CdInAlO₄ [Imma, orthorhombic] by vdW-DF (remark: doubtful) => directionally averaged hole effective mass (harmonic mean) 1.464 m_0
ScGaO3 [C2/m], -3% uniaxial strain along [100] by GLLB-SC (remark: doubtful) => directionally averaged hole effective mass (harmonic mean) 1.501 m_0
Zn3InGaO6 [R3m] by mBJ (remark: doubtful: the differences between the cells may be largely numerical noise or rounding) => directionally averaged hole effective mass (harmonic mean) 1.540 m_0
Zn₄SbB₃O₁₀ [Cm, monoclinic], on the lattice of Cd4SbB3O10 by DFT-PBE (remark: doubtful) => directionally averaged hole effective mass (harmonic mean) 2.675 m_0
Sc2AlGaO6 [R3] by DFT-PBE (remark: doubtful) => directionally averaged hole effective mass (harmonic mean) 2.043 m_0
Ga8Se5S3 [P3m1] by PBE+D3(BJ) => directionally averaged hole effective mass (harmonic mean) 0.286 m_0
FeGa₃ [P4₂/mnm, tetragonal], +1.2% biaxial strain in the (001) plane by DFT-r2SCAN (remark: doubtful) => directionally averaged hole effective mass (harmonic mean) 1.190 m_0
InAlO₃ [R32, rhombohedral] by DFT-PBEsol (remark: doubtful) => directionally averaged hole effective mass (harmonic mean) 1.744 m_0